First-principles data

According to MACE-MPA-0 (machine-learned potential), neutral Al on the Co site in cobalt aluminide in C2/m (36-atom cell, Al-rich) has a formation enthalpy of -0.38 eV.
According to r2SCAN, perovskite calcium hafnium sulfide (remark: doubtful: it includes the strain energy of another functional's geometry) has an E_f of -2.04 eV atom⁻¹.
According to MACE-MPA-0 (machine-learned potential), TiVCo2Si2 in Pmn21 has an average volume per atom of 12.6 Å³/atom.
At the optB86b-vdW level, the AlTa (112̄0) surface in P6̄m2 (8.8 Å film) shows a DOS within ~0.2 eV of EF of 0.756 states/eV per atom.
According to r2SCAN, Ga at the B position in hexagonal rhenium diboride in P6₃/mmc (1 in 16) (remark: doubtful) has a ΔE_sub of 3.44 eV.
According to PBE, IrPt4 in I4/m has an a-axis lattice constant of 6.243 Å and a lattice constant c of 3.945 Å.
Experimentally, bulk ZnSe (wurtzite, P63mc) has a band gap of 2.8 eV (0 K, direct). At the PBE level, the (10-10) surface of wurtzite ZnSe in P63mc (6.9 Å film) shows a calculated minimum direct energy gap of 1.906 eV.
According to PBEsol, AgKSiO₃ in C2/c has an average bond length from Si to its 5 closest atoms of 1.757 Å.
According to revPBE+D3(BJ), Cl at the S position in CdHgSTe in P4̄m2 (1 in 8) has a calculated HOMO-LUMO gap of 0.000 eV.
At the HSE06 level, a two-dimensional (2D) nanosheet of Sn₃PbO₄ shows a calculated maximum bandgap in the neighbourhood of the Fermi energy of 3.637 eV and a calculated HOMO-LUMO gap of 3.637 eV.
As measured, InP (F-43m) has an electron affinity of 4.4 eV (300 K). At the HSE06@PBE level, the WZ indium(III) phosphide (101̄0) surface (14.6 Å film) shows a conduction band minimum below the vacuum level of 4.10 eV.
At the PBE level, the (110) surface of L10 TiGa in P4/mmm (21.6 Å film) (remark: doubtful: it includes the strain energy of another functional's geometry) shows a surface energy of 1.37 J/m^2.
At the PBEsol level, Pb₆SeS₂Te₃ in Cm (remark: doubtful) shows a hole effective mass (harmonic mean over directions) of 0.157 mₑ.
At the HSE06 level, Ge₂ScSbTe₅ in Cm shows a calculated VBM–CBM gap of 0.79 eV.
At the PBEsol level, the Mo₂W (001) surface in Fmmm (13.4 Å film) shows an electron work function of 4.62 eV.
Measurements on MgO (Fm-3m) find a surface energy of 1.2 J/m² (experimental). According to SevenNet-l3i5 (machine-learned potential), the (110) surface of MgO in Fm-3m (4.5 Å film) has a surface energy of 2.18 J/m^2.